First-principles data

## H interstitial in 1:1:2 (In:Ga:Zn) amorphous In-Ga-Zn oxide, mean over sites
r2SCAN results
remark: a learned potential made the glass; not checked against measurements
lowest single-hop barrier for proton transfer to another O, charge +1: 0.69 eV

## the reaction SiH3F* → SiH3* + F* on Ir(111)
optB88-vdW//rev-vdW-DF2 results
remark: the same calculation in rev-vdW-DF2 missed its lab check; it probably has a faster way to split; only an estimate, as no saddle converged; a reactant or product has no intact minimum
transition-state energy relative to the gas-phase reactant: 0.06 eV

## gas-phase dissociative electron attachment e⁻ + SnCl4(SMe2) → SnCl3(SMe2) + Cl⁻
r2SCAN-D4//ωB97X-D3(BJ) results
remark: not checked against measurements
thermochemical onset at 0 K: -0.25 eV

## a-In–Ga–Zn–O with cation ratio In:Ga:Zn = 1:3:2, Zn atom (bonded to 5 O at 1.94 to 2.25 Å), defect-free, quenched sample 1
r2SCAN results
remark: such values missed their lab check; a learned potential made the glass
⁶⁷Zn quadrupole coupling C_Q (eQV_zz/h): -20.7 MHz
quadrupolar asymmetry parameter η_Q: 0.45

## oxidative attack of aqueous HO2⁻ on the Si–Ge bond of the Si(GeH3)(OH)2–GeH3 cluster model of SiGe, 3 further explicit waters, etchant at 1 mol/L, multistep oxidation
B3LYP-D4/C-PCM results
remark: this method missed its lab check; ωB97M-V's barriers for Ge and SiGe are far above those from measured etch rates
Gibbs energy change at 25 °C on going from the structure at the foot of the ωB97M-V barrier to the one at its top: 50.0 kJ mol⁻¹

## a-MoO3 with 4.1 OH/nm² (Mo native oxide model), reaction O-H* + MoO2Cl2 → O-MoO2Cl* + HCl at a full inhibitor layer of butanethiol (bound by BuSH + OH* → C4H9S* + H2O; 4.1 per nm²), less one molecule per cell,, 1.46 nm² cell, gas at 10 Pa
transition-state theory on rev-vdW-DF2//r2SCAN+rVV10 results
remark: not checked against measurements; one patch of a glass that a learned potential made; with estimated vibrations
Arrhenius parameter E_a for the rate constant from the adsorbed state at 400 °C: 0.84 eV
log10 of the first-order rate constant for reaction of the adsorbed species, in s⁻¹, at 400 °C: 6.9
log k_b (base 10, backward reaction, s⁻¹) at 400 °C: 12.9
base-10 logarithm of the reactive sticking coefficient, 400 °C: -4.6

## gaseous Hf(EtCp), name: (ethylcyclopentadienyl)hafnium
binary-encounter-Bethe (BEB) theory on Hartree-Fock orbitals with an ωB97M-V threshold results
remark: not checked against measurements; its ionization threshold is unsure; Hartree-Fock's electronic state may differ from DFT's
total electron-impact ionization cross section at 8 eV: 1.46 Å²
total electron-impact ionization cross section at 10 eV: 3.09 Å²
total electron-impact ionization cross section at 12 eV: 4.86 Å²
total electron-impact ionization cross section at 15 eV: 7.15 Å²
total electron-impact ionization cross section at 20 eV: 11.4 Å²
total electron-impact ionization cross section at 30 eV: 17.1 Å²

## dissociative attachment process e + SnOBr2 → Br⁻ + SnOBr in the gas phase
CCSD(T)//ωB97X-D3(BJ) results
remark: not checked against measurements
thermochemical onset at 0 K: -0.80 eV